an O vacancy with added NH near the interface of amorphous Al2O3 on amorphous InGaZnO4 (2.0 Å into the amorphous Al2O3 from interface 1) was studied in DFT (r2SCAN) (remark: one site in one model; one charge is only metastable; the glass itself may hold the carrier; the same calculation in HSE06 missed its lab check), where its transition level above valence band of amorphous InGaZnO4 (+1/0) equals 0.27 eV. Within PBE0-D3(BJ), the gas-phase reaction TaCl5 + NH3 → TaCl4(NH2) + HCl is found to have a magnitude of the transition state's imaginary frequency of 195 cm-1, a N-H distance in the transition state (breaking bond) of 1.673 Å, a Ta-Cl distance in the transition state (breaking bond) of 2.991 Å, a Cl-H distance in the transition state (forming bond) of 1.362 Å and a Ta-N distance in the transition state (forming bond) of 2.035 Å. Within r2SCAN+rVV10//rev-vdW-DF2, the TiBr₂* + H* -> TiBr* + HBr* step on the Si-terminated C54-TiSi₂(111) slab (remark: this method puts whole depositions too far uphill) is found to have a reaction energy (each species adsorbed separately) of 1.43 eV. a terminal O with a dangling bond, attached to one Si, near the interface of SiO₂ on Si(001) in model 2 (3.8 Å into the amorphous SiO2 from interface 2) was studied in hybrid DFT (HSE06) (remark: one site in one model), where its net spin moment (charge state 0) equals 1 μB, its length of the O atom's shortest bond, to Si (charge state 0) equals 1.655 Å, its intrinsic atomic orbital (IAO) charge of the O atom (charge state 0) equals -0.50 e and its largest Hirshfeld spin of one atom, on O (charge state 0) equals 0.86 μB. Within hybrid DFT (HSE06), La2Al3Ge4 [Cmce] (r2SCAN structure, axes a < c < b) is found to have a product ρλ of resistivity and mean free path (constant mean free path, along a) of 18.1 ×10⁻¹⁶ Ω m², a product ρλ of resistivity and mean free path (constant mean free path, along b) of 53.4 ×10⁻¹⁶ Ω m², a product ρλ of resistivity and mean free path (constant mean free path, along c) of 32.7 ×10⁻¹⁶ Ω m² and a product ρλ of resistivity and mean free path (constant mean free path, from the conductivity's mean over directions) of 28.7 ×10⁻¹⁶ Ω m². Within DFT (r2SCAN), Pt migration by the vacancy mechanism in WSi2 [I4/mmm] (on W's site, paired with a vacancy of W, rich limits set by the pure elements or spontaneous vacancies, ignoring other compounds) (remark: this method missed its lab check; may not be converged with the cell's size; an upper bound; diffusion in real samples may be far faster) is found to have an activation energy of diffusion with equilibrium vacancies (W-rich) of 9.59 eV and an activation energy of diffusion with equilibrium vacancies (Si-rich) of 8.66 eV. Within HSE06-D3//r2SCAN+rVV10, trisilylamine adsorbed on Si(100)-(2×1), with one Cl on each dimer atom (coverage 0.85 per nm², intact) (remark: not checked against measurements) is found to have an adsorption energy (negative if bound) of -0.44 eV. An O atom (bonded to N) of gaseous nitrous oxide (N2O) (isolated molecule) was studied in HSE06 ΔSCF on r2SCAN+rVV10 geometries, where its core-level O 1s binding energy (from the vacuum level, calibrated to one measured line) equals 541.68 eV and its core-level O 1s binding-energy shift (relative to O bonded to 2 H in gaseous H2O) equals 1.78 eV. Within r2SCAN on r2SCAN+rVV10 geometries, a surface Ru atom (bonded to 6 Al and 4 Ru, and to N of the adsorbate; 0.2 Å above the adsorbate-free surface's top heavy atom) beside intact adsorbed HNEt2 on bare RuAl(110) (coverage 1.00 per nm²) is found to have a Bader charge of Ru (ground state) of -1.49 e and a Bader charge of Ru (with the core hole, counting its charge) of -1.35 e. dissociative ionization of gaseous NbH₃ by electron impact to give rearranged NbH₂⁺, neutral H and 2 outgoing electrons was studied in r2SCAN-D4//ωB97X-D3(BJ) (remark: not checked against measurements; a structure keeps a stray imaginary mode), where its thermochemical threshold energy at 0 K equals 9.85 eV. a 2-atom Ru cluster on bare bixbyite In2O3(111) (lowest form found, including any reaction with the surface) was studied in HSE06+D3(BJ)//r2SCAN+rVV10 (remark: the same calculation in r2SCAN+rVV10 missed its lab check; it reacts with the surface, and a lower structure may well be missing; the program warned about an electronic state), where its binding energy per atom against isolated adatoms (positive if bound) equals 0.12 eV and its binding energy per atom against free atoms (positive if bound) equals 3.53 eV. The reaction Ge (adatom) + In (top layer) → Ge (top layer) + In (adatom) (an adatom's exchange into the top layer) on clean InN(101̄0) surface (1.61 nm² cell) was studied in r2SCAN+rVV10, where its lower bound on the transition state's imaginary frequency equals 55 cm-1.